Calculated properties

* bare Ru(0001) slab, reaction MoO2Cl2 → MoO2Cl* + Cl* at a full inhibitor layer of butanal (bound by butanal → C4H7O* + ½ H2; 3.8 per nm²), less one molecule per cell,, 1.57 nm² of surface per supercell: rev-vdW-DF2//r²SCAN+rVV10 (remark: not checked against measurements; the inhibitors move aside, over an unknown barrier) reaction energy from the separated reactants to the adsorbed products -2.53 eV
* surface reaction CH2CC(ads) + O(ads) → CHCC(ads) + OH(ads) on W(110): RPBE//rev-vdW-DF2 (remark: not checked against measurements) reaction energy with each species adsorbed separately 1.14 eV